Calculated properties

r2SCAN gives Sc₄SiTe₃ (#139) (remark: metallic, and in good metals electrons carry most of the heat) a Pugh's ratio B/G of 1.64, a P-wave velocity V_P of 4.94 km s⁻¹, a shear-wave speed c_s of 2.87 km s⁻¹, an average sound velocity of 3.18 km s⁻¹, a T_D of 326 K and a minimum lattice contribution to the thermal conductivity of 0.71 W/mK.
r2SCAN+U gives Ba₃Fe₂O₉Sc (#164) (remark: metallic, and in good metals electrons carry most of the heat) a Pugh's ratio B/G of 1.62, a P-wave velocity V_P of 6.34 km s⁻¹, a shear-wave speed c_s of 3.69 km s⁻¹, an average sound velocity of 4.09 km s⁻¹, a T_D of 520 K and a minimum lattice contribution to the thermal conductivity of 1.4 W/mK.
r2SCAN predicts that Au₂CaY₂ (#127) (remark: metallic, and in good metals electrons carry most of the heat) has a Pugh's ratio B/G of 6.27, a P-wave velocity V_P of 3.25 km s⁻¹, a shear-wave speed c_s of 1.18 km s⁻¹, an average sound velocity of 1.34 km s⁻¹, a T_D of 135 K and a minimum lattice contribution to the thermal conductivity of 0.36 W/mK.
r2SCAN gives C₄OZr₈ (#115) (remark: metallic, and in good metals electrons carry most of the heat) a Pugh's ratio B/G of 1.58, a P-wave velocity V_P of 6.95 km s⁻¹, a shear-wave speed c_s of 4.07 km s⁻¹, an average sound velocity of 4.51 km s⁻¹, a T_D of 535 K and a minimum lattice contribution to the thermal conductivity of 1.3 W/mK.
r2SCAN gives AlF₆LiMg (#150) a Pugh's ratio B/G of 1.72, a P-wave velocity V_P of 6.94 km s⁻¹, a shear-wave speed c_s of 3.97 km s⁻¹, an average sound velocity of 4.41 km s⁻¹, a T_D of 611 K and a minimum lattice contribution to the thermal conductivity of 1.8 W/mK.
r2SCAN gives Co₃Ir₄Ru (#123) (remark: metallic, and in good metals electrons carry most of the heat) a Pugh's ratio B/G of 1.69, a P-wave velocity V_P of 5.51 km s⁻¹, a shear-wave speed c_s of 3.17 km s⁻¹, an average sound velocity of 3.52 km s⁻¹, a T_D of 446 K and a minimum lattice contribution to the thermal conductivity of 1.2 W/mK.
r2SCAN+rVV10 gives CI₂N₂Sr₂ (#12) a Pugh's ratio B/G of 2.19, a P-wave velocity V_P of 2.57 km s⁻¹, a shear-wave speed c_s of 1.37 km s⁻¹, an average sound velocity of 1.53 km s⁻¹, a T_D of 151 K and a minimum lattice contribution to the thermal conductivity of 0.32 W/mK.
r2SCAN gives CrPd₂Pt₉ (#123) (remark: metallic, and in good metals electrons carry most of the heat) a Pugh's ratio B/G of 3.39, a P-wave velocity V_P of 4.29 km s⁻¹, a shear-wave speed c_s of 1.97 km s⁻¹, an average sound velocity of 2.22 km s⁻¹, a T_D of 268 K and a minimum lattice contribution to the thermal conductivity of 0.75 W/mK.
r2SCAN predicts that Ge₃Yb₂Zn₃ (#12) (remark: metallic, and in good metals electrons carry most of the heat) has a Pugh's ratio B/G of 1.44, a P-wave velocity V_P of 4.10 km s⁻¹, a shear-wave speed c_s of 2.46 km s⁻¹, an average sound velocity of 2.72 km s⁻¹, a T_D of 303 K and a minimum lattice contribution to the thermal conductivity of 0.70 W/mK.
r2SCAN+rVV10 gives AlCr₄Te₈ (#216) (remark: metallic, and in good metals electrons carry most of the heat) a Pugh's ratio B/G of 2.89, a P-wave velocity V_P of 3.30 km s⁻¹, a shear-wave speed c_s of 1.60 km s⁻¹, an average sound velocity of 1.80 km s⁻¹, a T_D of 178 K and a minimum lattice contribution to the thermal conductivity of 0.40 W/mK.
r2SCAN predicts that thortveitite-type As₂Ca₂O₇ (#12) has a Pugh's ratio B/G of 2.28, a P-wave velocity V_P of 6.25 km s⁻¹, a shear-wave speed c_s of 3.29 km s⁻¹, an average sound velocity of 3.68 km s⁻¹, a T_D of 450 K and a minimum lattice contribution to the thermal conductivity of 1.2 W/mK.
r2SCAN+U predicts that Sr2CoO4 (I4/mmm) (remark: metallic, and in good metals electrons carry most of the heat) has a Pugh's ratio B/G of 1.83, a P-wave velocity V_P of 6.18 km s⁻¹, a shear-wave speed c_s of 3.47 km s⁻¹, an average sound velocity of 3.86 km s⁻¹, a T_D of 487 K and a minimum lattice contribution to the thermal conductivity of 1.3 W/mK.
r2SCAN gives Sr(AsF6)F (P-1) a Pugh's ratio B/G of 2.61, a P-wave velocity V_P of 3.60 km s⁻¹, a shear-wave speed c_s of 1.81 km s⁻¹, an average sound velocity of 2.03 km s⁻¹, a T_D of 252 K and a minimum lattice contribution to the thermal conductivity of 0.70 W/mK.
r2SCAN predicts that CaNi4Ge6 (I-42m) (remark: metallic, and in good metals electrons carry most of the heat) has a Pugh's ratio B/G of 2.49, a P-wave velocity V_P of 5.02 km s⁻¹, a shear-wave speed c_s of 2.57 km s⁻¹, an average sound velocity of 2.87 km s⁻¹, a T_D of 342 K and a minimum lattice contribution to the thermal conductivity of 0.90 W/mK.
r2SCAN gives CaF₈Y₂ (#8) a Pugh's ratio B/G of 2.00, a P-wave velocity V_P of 5.49 km s⁻¹, a shear-wave speed c_s of 3.00 km s⁻¹, an average sound velocity of 3.35 km s⁻¹, a T_D of 426 K and a minimum lattice contribution to the thermal conductivity of 1.2 W/mK.
r2SCAN predicts that Na₂Cu₂Si₄O₁₁·2H₂O (#2) has a Pugh's ratio B/G of 1.94, a P-wave velocity V_P of 6.27 km s⁻¹, a shear-wave speed c_s of 3.46 km s⁻¹, an average sound velocity of 3.86 km s⁻¹, a T_D of 519 K and a minimum lattice contribution to the thermal conductivity of 1.5 W/mK.
r2SCAN+rVV10 predicts that C6H18FeHgN4Sb2Se5 (P-1) has a Pugh's ratio B/G of 2.08, a P-wave velocity V_P of 2.76 km s⁻¹, a shear-wave speed c_s of 1.49 km s⁻¹, an average sound velocity of 1.67 km s⁻¹, a T_D of 214 K and a minimum lattice contribution to the thermal conductivity of 0.60 W/mK.
r2SCAN gives CoGa₄Sm (#63) (remark: metallic, and in good metals electrons carry most of the heat) a Pugh's ratio B/G of 1.75, a P-wave velocity V_P of 4.64 km s⁻¹, a shear-wave speed c_s of 2.64 km s⁻¹, an average sound velocity of 2.94 km s⁻¹, a T_D of 339 K and a minimum lattice contribution to the thermal conductivity of 0.83 W/mK.
r2SCAN+rVV10 gives C₁₆H₁₈Cu₃N₂O₁₈P₄ (#2) a Pugh's ratio B/G of 1.99, a P-wave velocity V_P of 4.55 km s⁻¹, a shear-wave speed c_s of 2.50 km s⁻¹, an average sound velocity of 2.78 km s⁻¹, a T_D of 388 K and a minimum lattice contribution to the thermal conductivity of 1.2 W/mK.
r2SCAN gives F₇RhZn (#74) a Pugh's ratio B/G of 1.37, a P-wave velocity V_P of 3.26 km s⁻¹, a shear-wave speed c_s of 1.98 km s⁻¹, an average sound velocity of 2.19 km s⁻¹, a T_D of 267 K and a minimum lattice contribution to the thermal conductivity of 0.67 W/mK.
r2SCAN+rVV10 gives Ba₂BrP₇ (#11) a Pugh's ratio B/G of 1.81, a P-wave velocity V_P of 4.04 km s⁻¹, a shear-wave speed c_s of 2.28 km s⁻¹, an average sound velocity of 2.53 km s⁻¹, a T_D of 256 K and a minimum lattice contribution to the thermal conductivity of 0.55 W/mK.
r2SCAN predicts that Al₇LaPd₂Y₂ (#166) (remark: metallic, and in good metals electrons carry most of the heat) has a Pugh's ratio B/G of 1.50, a P-wave velocity V_P of 5.96 km s⁻¹, a shear-wave speed c_s of 3.54 km s⁻¹, an average sound velocity of 3.92 km s⁻¹, a T_D of 435 K and a minimum lattice contribution to the thermal conductivity of 1.0 W/mK.
r2SCAN predicts that NbPd₂Zn₃ (#123) (remark: metallic, and in good metals electrons carry most of the heat) has a Pugh's ratio B/G of 2.81, a P-wave velocity V_P of 4.96 km s⁻¹, a shear-wave speed c_s of 2.44 km s⁻¹, an average sound velocity of 2.74 km s⁻¹, a T_D of 333 K and a minimum lattice contribution to the thermal conductivity of 0.92 W/mK.
r2SCAN gives Au₈Pd (#139) (remark: metallic, and in good metals electrons carry most of the heat) a Pugh's ratio B/G of 6.19, a P-wave velocity V_P of 3.27 km s⁻¹, a shear-wave speed c_s of 1.19 km s⁻¹, an average sound velocity of 1.35 km s⁻¹, a T_D of 156 K and a minimum lattice contribution to the thermal conductivity of 0.47 W/mK.
r2SCAN gives Y4InGa12 (Im-3m) (remark: metallic, and in good metals electrons carry most of the heat) a Pugh's ratio B/G of 3.17, a P-wave velocity V_P of 4.00 km s⁻¹, a shear-wave speed c_s of 1.88 km s⁻¹, an average sound velocity of 2.12 km s⁻¹, a T_D of 234 K and a minimum lattice contribution to the thermal conductivity of 0.59 W/mK.
r2SCAN gives AgCdCuSe₄Si (#82) a Pugh's ratio B/G of 3.09, a P-wave velocity V_P of 4.00 km s⁻¹, a shear-wave speed c_s of 1.90 km s⁻¹, an average sound velocity of 2.14 km s⁻¹, a T_D of 221 K and a minimum lattice contribution to the thermal conductivity of 0.52 W/mK.
r2SCAN+rVV10 predicts that F₂OTe (#4) has a Pugh's ratio B/G of 1.70, a P-wave velocity V_P of 3.19 km s⁻¹, a shear-wave speed c_s of 1.83 km s⁻¹, an average sound velocity of 2.03 km s⁻¹, a T_D of 247 K and a minimum lattice contribution to the thermal conductivity of 0.64 W/mK.
r2SCAN gives CuNY₂ (#63) (remark: metallic, and in good metals electrons carry most of the heat) a Pugh's ratio B/G of 2.03, a P-wave velocity V_P of 5.27 km s⁻¹, a shear-wave speed c_s of 2.87 km s⁻¹, an average sound velocity of 3.20 km s⁻¹, a T_D of 364 K and a minimum lattice contribution to the thermal conductivity of 0.89 W/mK.
r2SCAN gives Ge₂NY₄ (#139) (remark: metallic, and in good metals electrons carry most of the heat) a Pugh's ratio B/G of 1.68, a P-wave velocity V_P of 5.46 km s⁻¹, a shear-wave speed c_s of 3.14 km s⁻¹, an average sound velocity of 3.49 km s⁻¹, a T_D of 366 K and a minimum lattice contribution to the thermal conductivity of 0.81 W/mK.
r2SCAN predicts that Hf₄Ir₇Si₆ (#229) (remark: metallic, and in good metals electrons carry most of the heat) has a Pugh's ratio B/G of 2.02, a P-wave velocity V_P of 5.23 km s⁻¹, a shear-wave speed c_s of 2.86 km s⁻¹, an average sound velocity of 3.19 km s⁻¹, a T_D of 383 K and a minimum lattice contribution to the thermal conductivity of 0.99 W/mK.
r2SCAN+rVV10 predicts that SnH₅C₂PO₃ (#9) has a Pugh's ratio B/G of 1.58, a P-wave velocity V_P of 3.29 km s⁻¹, a shear-wave speed c_s of 1.93 km s⁻¹, an average sound velocity of 2.14 km s⁻¹, a T_D of 286 K and a minimum lattice contribution to the thermal conductivity of 0.80 W/mK.
r2SCAN predicts that Al₆Ga₅Zn (#12) (remark: metallic, and in good metals electrons carry most of the heat) has a Pugh's ratio B/G of 5.07, a P-wave velocity V_P of 4.43 km s⁻¹, a shear-wave speed c_s of 1.75 km s⁻¹, an average sound velocity of 1.98 km s⁻¹, a T_D of 233 K and a minimum lattice contribution to the thermal conductivity of 0.69 W/mK.